Within ωB97X-D3(BJ), the protonolysis reaction SiHCl₃(g) + (CH₃)₃CNH₂(g) → SiHCl₂NHC(CH₃)₃(g) + HCl(g) is found to have a ΔS of reaction at 1 bar and 298 K of -21.9 J/(mol K) and a ZPE correction to ΔH_rxn of -10.9 kJ/mol.
Sc substitutional at the Se site of freestanding single-layer 2H-WSe₂ was studied in r2SCAN+rVV10 (remark: such values missed their lab check), where its trap level Et − Ev (+1/0) equals 0.22 eV, its donor ionization energy (+1/0) equals 1.48 eV, its Fermi-level position of the +1/0 charge-state transition, with the vacuum level as zero equals -5.12 eV, its acceptor ionization energy (0/−1) equals 1.30 eV, its trap depth Ec − Et (0/−1) equals 0.40 eV and its Fermi-level position of the 0/-1 charge-state transition, with the vacuum level as zero equals -4.05 eV.
Within PBEsol on HSE06 geometries, a Nb_Hf-Oᵢ pair in monoclinic hafnium oxide (P2₁/c) (charge -2, spin 1/2, about C1 symmetry, nucleus: Hf with 7 O at 2.04 to 2.24 Å, 4.14 Å from the atom with the most spin) is found to have an atomic spin population (Voronoi partitioning) of 0.003 electrons.
[Ba(C₂H₃O₂)(H₂O)₈]⁺(aq) (tricapped trigonal prismatic, singlet, ligand bound by 1 carboxyl O; ligand, in any protonation state: acetate) was studied in ωB97M-V/SMD//B3LYP-D4 with no outer waters, where its Ba-O(carboxyl) bond order (Wiberg) equals 0.06, its minimum Ba–water Wiberg bond order equals 0.03 and its highest WBI among the Ba–H2O bonds equals 0.04.